Calculated properties

With DFT-r2SCAN, we obtain for Hf4InC2P (P-6m2, no. 187) a plasma frequency ω_p of 4.03 eV, an RMS Fermi velocity of 5.30 ×10⁵ m/s, a resistivity–mean free path product (ρλ) of 16.9 ×10⁻¹⁶ Ω m², a smallest principal plasma frequency of 1.65 eV, a largest principal plasma frequency of 4.80 eV and a ρλ product along the best axis of 12.1 ×10⁻¹⁶ Ω m².
With DFT-r2SCAN, we obtain for Gd3Ag2Al7 (R-3m, no. 166) an Ag–Al nearest-neighbor distance of 2.68 Å, a minimum Al–Al interatomic distance of 2.72 Å, a Gd–Al nearest-neighbor distance of 3.19 Å and a Gd–Ag nearest-neighbor distance of 3.21 Å.